With DFT-r2SCAN, we obtain for an In atom (bonded to 6 O; 3.18 Å from the defect) at interstitial H (charge -1; as H on metal; nearest metals In at 1.8 Å, In at 2.1 Å, Ga at 2.7 Å, In at 3.2 Å and Ga at 3.4 Å) in amorphous indium-gallium oxide (1:1 In:Ga) (remark: such values missed their lab check, which had only other elements; a learned potential made the glass; usually not the lowest form at this charge; includes a lasting rearrangement of the glass) a quadrupole coupling C_Q of ¹¹⁵In of 209 MHz and a field-gradient asymmetry η of 0.59.
With DFT-r2SCAN, we obtain for O interstitial in amorphous In-Ga-Zn-O (In:Ga:Zn = 1:3:2) (site whose relaxed q = 0 state is a peroxy group, bonds in Å: first O to Ga 1.88 and Zn 2.05, second O to Zn 2.13 and In 2.21) (remark: a learned potential made the glass; not checked against measurements, and a related check on crystals missed; a single hole may be bound too weakly; one site in one model; includes a lasting rearrangement of the glass) a transition level below conduction band (0/-1) of 0.58 eV, a transition level below conduction band (-1/-2) of 1.24 eV, a transition level above valence band (0/-1) of 1.05 eV and a transition level above valence band (-1/-2) of 0.39 eV.
Calculations on Mo on In's site next to a vacancy of In in bixbyite In2O3 [Ia-3] (on the In site with 6 O neighbours at a mean 2.19 Å and the In site with 6 O neighbours at a mean 2.19 Å, net spin 1 μB at charge +3 and 0 μB at charge +2) with r2SCAN + one-dimensional multiphonon theory with HSE06 coupling (remark: one charge is never the lowest (negative U); a lower electronic state was found; other routes probably dominate; such values missed their lab check badly, and real capture can be far faster) yield a direct multiphonon capture cross-section at 300 K (electron capture at charge +3) of 4.1e-15 cm².
With HISS, we obtain for the Tc_Si defect in β-Si3N4 (M_tot = 1 μ_B at q = 0, M_tot = 0 μ_B at q = -1) (remark: such values missed their lab check) a relaxation energy (charge 0, from the geometry of charge -1) of 0.71 eV, a Huang Rhys factor (charge 0, from the geometry of charge -1) of 12, an effective phonon energy (charge 0, along the 0/-1 configuration coordinate) of 47 meV, a relaxation energy (charge -1, from the geometry of charge 0) of 0.73 eV, a Huang Rhys factor (charge -1, from the geometry of charge 0) of 12 and an effective phonon energy (charge -1, along the 0/-1 configuration coordinate) of 48 meV.